| Formula | Space group | System | Functional | Result | expt. |
|---|---|---|---|---|---|
| Cs2MgF4 | I4/mmm | - | r2SCAN | ρ 4.72 g/cm3; energy relative to competing phases 3 meV/atom; cohesive energy Ec 4.28 eV per atom | - |
| Cs2PtH6 | #225 | - | r2SCAN | ρ 4.29 g/cm3; energy relative to competing phases -97 meV/atom; cohesive energy Ec 2.82 eV per atom | - |
| GdNi2B2 | #139 | - | r2SCAN | ρ 8.12 g/cm3; energy relative to competing phases 109 meV/atom; cohesive energy Ec 5.58 eV per atom; density of states at the Fermi level 0.46 per eV per atom | - |
| La3MnBi5 | P63/mcm | - | r2SCAN | ρ 9.22 g/cm3; energy relative to competing phases 59 meV/atom; cohesive energy Ec 3.76 eV per atom; density of states at the Fermi level 0.39 per eV per atom | - |
| Bi8Se3 | #166 | - | HSE06+D3 | ρ 9.62 g/cm3; energy relative to competing phases 6 meV/atom | - |
| KCo2Se2 | I4/mmm | no spin | r2SCAN | ρ 5.49 g/cm3; cohesive energy Ec 3.50 eV per atom; density of states at the Fermi level 0.65 per eV per atom | - |
| InNb3O9 | #4 | - | r2SCAN | ρ 5.66 g/cm3; energy relative to competing phases 58 meV/atom; cohesive energy Ec 6.29 eV per atom | - |
| sodium octahydrotriborate | #31 | - | r2SCAN+rVV10 | ρ 1.10 g/cm3; energy relative to competing phases 56 meV/atom; cohesive energy Ec 3.44 eV per atom | - |
| zinc-blende indium bismuthide | - | - | r2SCAN+rVV10 | ρ 7.10 g/cm3; energy relative to competing phases -39 meV/atom; cohesive energy Ec 2.64 eV per atom; density of states at the Fermi level 0.02 per eV per atom | - |
| LiGaSe2 | Pna21 | - | r2SCAN | ρ 4.15 g/cm3; energy relative to competing phases -81 meV/atom; cohesive energy Ec 3.42 eV per atom | density 4.24 g/cm³ (single crystal, calculated from X-ray cell) |
| gallium antimonate | #65 | - | r2SCAN | ρ 6.56 g/cm3; energy relative to competing phases -99 meV/atom; cohesive energy Ec 4.59 eV per atom | GaSbO4 (rutile, P42/mnm): density 6.54 g/cm³ |
| In24Sn5 | #217 | - | r2SCAN | ρ 7.11 g/cm3; cohesive energy Ec 2.49 eV per atom; density of states at the Fermi level 0.47 per eV per atom | - |
| SrTi2Nb2O6 | #123 | - | r2SCAN | ρ 5.75 g/cm3; energy relative to competing phases 28 meV/atom; cohesive energy Ec 6.60 eV per atom; density of states at the Fermi level 0.15 per eV per atom | - |
| Ca3Ni7C2 | #166 | - | r2SCAN | ρ 5.89 g/cm3; energy relative to competing phases 23 meV/atom; cohesive energy Ec 4.65 eV per atom; density of states at the Fermi level 0.31 per eV per atom | - |
| TmVO3 | Pnma | - | r2SCAN | ρ 8.17 g/cm3; energy relative to competing phases -27 meV/atom | - |
| thortveitite (scandium disilicate) | #12 | - | r2SCAN | ρ 3.39 g/cm3; cohesive energy Ec 6.83 eV per atom | density 3.3 g/cm³ (thortveitite) |
| Au2Bi | #227 | - | r2SCAN+D4 | ρ 15.68 g/cm3; energy relative to competing phases 19 meV/atom; density of states at the Fermi level 0.21 per eV per atom | density 15.5 g/cm³ (maldonite, natural mineral) |
| double perovskite Ba2InSbO6 | - | - | r2SCAN | ρ 7.08 g/cm3; energy relative to competing phases -73 meV/atom; cohesive energy Ec 5.02 eV per atom | Ba2InSbO6 (tetragonal): density 7.33 g/cm³ |
| Y2ScFeGe3 | #12 | - | r2SCAN | ρ 5.87 g/cm3; energy relative to competing phases 66 meV/atom; cohesive energy Ec 4.84 eV per atom; density of states at the Fermi level 0.40 per eV per atom | - |
| KCuPO4·H2O | P21/c | - | r2SCAN+U | ρ 3.00 g/cm3; energy relative to competing phases 40 meV/atom | - |
| EuZnSi | #194 | - | r2SCAN | ρ 6.17 g/cm3; energy relative to competing phases -53 meV/atom; cohesive energy Ec 3.35 eV per atom; density of states at the Fermi level 0.65 per eV per atom | - |
| Gd2Ni2Al | #71 | - | r2SCAN | ρ 8.05 g/cm3; energy relative to competing phases -7 meV/atom; cohesive energy Ec 4.65 eV per atom; density of states at the Fermi level 0.71 per eV per atom | - |
| Sn5Se6 | C2/m | - | r2SCAN | ρ 5.83 g/cm3; energy relative to competing phases 47 meV/atom; cohesive energy Ec 3.26 eV per atom; density of states at the Fermi level 0.35 per eV per atom | - |
| MnCu7 | #225 | - | r2SCAN | ρ 8.72 g/cm3; energy relative to competing phases 37 meV/atom; cohesive energy Ec 3.80 eV per atom; density of states at the Fermi level 0.33 per eV per atom | - |